* AlN (11-20), 9.4 Å thick film: PET-OMat-S (machine-learned potential) surface energy 2.3 J/m2
* In2PAs (P3m1), (11-20) surface, 6.4 Å film: PBE surface energy 0.5 J/m2
* PdSbTe (001) (P213), 10.0 Å thick film: PBE surface energy 0.4 J/m2
* Mg2Cd2Se3Te (P3m1), (11-20) surface, 4.4 Å film: PBE surface energy 0.2 J/m2
* LaNiZn (P-62m), (10-10) surface, 12.3 Å film: PBE (remark: doubtful: it includes the strain energy of another functional's geometry) surface energy 1.4 J/m2
* RuIr2Si6 (100) (I4/mmm), 7.9 Å thick film: PET-OMat-S (machine-learned potential) surface energy 1.3 J/m2
* Hf2CN (11-20) (R-3m), 6.4 Å thick film: PBEsol surface energy 3.5 J/m2
* NiSb2 (010) (Pnnm), 9.4 Å thick film: PBEsol surface energy 0.9 J/m2
* Mg4Se3Te (Cm), (010) surface, 4.3 Å film: PBEsol surface energy 0.4 J/m2
* hcp Tc (10-10) (P63/mmc), 9.4 Å thick film: vdW-DF surface energy 2.5 J/m2
* MgGeO2 (Pnma), (001) surface, 5.0 Å film: r2SCAN surface energy 0.5 J/m2
* LaAgAl3 (100) (I4mm), 13.1 Å thick film: PBE surface energy 1.1 J/m2
* zinc-blende GaN (110), 9.7 Å thick film: LAK (remark: doubtful: it includes the strain energy of another functional's geometry) surface energy 1.9 J/m2
* ZrGe2SiO8 (Cmmm), (010) surface, 9.6 Å film: r2SCAN surface energy 1.2 J/m2
* AuCuSn8 (C222), (100) surface, 6.7 Å film: MACE-MPA-0 (machine-learned potential) surface energy 0.4 J/m2
* Ni5Li4Ga (110) (P4/m), 17.5 Å thick film: PBE surface energy 1.2 J/m2